Computed values

Within r2SCAN+U, Na₃Cu₂Ni₃O₁₀ (#12) is found to have a ρ of 4.40 g/cc and an E_hull (compound itself excluded from the hull) of 62 meV atom⁻¹.
U5C3S2 (R-3m) was studied in r²SCAN, where its ρ equals 11.90 g/cc, its E_coh equals 6.46 eV atom⁻¹ and its DOS at EF equals 0.56 per eV per atom.
Within r2SCAN+U, Fe₂O₃ (#9) is found to have a ρ of 4.96 g/cc. Experiment gives Fe2O3 (hematite, R-3c) a density of 5.26 g/cm³ (from specific gravity).
SbSI (#62) was studied in r²SCAN, where its ρ equals 4.88 g/cc, its E_hull (compound itself excluded from the hull) equals -28 meV atom⁻¹ and its E_coh equals 2.62 eV atom⁻¹. In the lab, SbSI (Pnma) shows a density of 5.33 g/cm³ (308 K, X-ray).